Calculated properties

NbPt (P4/mmm) was studied in AM05, where its resistivity times mean free path, ρλ (in the basal plane) equals 7.718 10⁻¹⁶ Ω m² and its resistivity times mean free path, ρλ (along c) equals 8.864 10⁻¹⁶ Ω m².